DFT results

r2SCAN on r2SCAN+rVV10 geometries predicts that a surface Ti atom (bonded to 5 N, and to F of the adsorbate; 0.1 Å below the adsorbate-free surface's top heavy atom; one of 4 alike) beside the adsorbed product of the step WF5* → WF4* + F* (earlier: WF6 dissociates at its bond to F) on bare, unpassivated (100) TiN (coverage 0.86 per nm²) (remark: the product may have lower forms) has a ground-state partial charge on Ti from Bader analysis of 1.94 e, a q_Bader(Ti) with the core hole (hole charge included) of 1.52 e, a site-resolved Ti spin moment in the electronic ground state of 0.00 Bohr magnetons, a local spin moment of Ti in the presence of the core hole of 1.86 Bohr magnetons and a range of initial-state Ti 2p3/2 core-level shifts among like atoms (max − min) of 0.43 eV.

r2SCAN on r2SCAN+rVV10 geometries gives a surface Ti atom (bonded to H and 8 Si, and to Se of the adsorbate; level with the adsorbate-free surface's top heavy atom) beside reacted H2Se (split into HSe (on Si and Ti) and H (on Si and Ti)) on clean C54-TiSi₂(001) slab (coverage 0.64 per nm²) (remark: the thin slab distorts; the surface is metastable, as it has a lower form; other products may be lower) a ground-state partial charge on Ti from Bader analysis of 1.31 e and a q_Bader(Ti) with the core hole (hole charge included) of 0.90 e.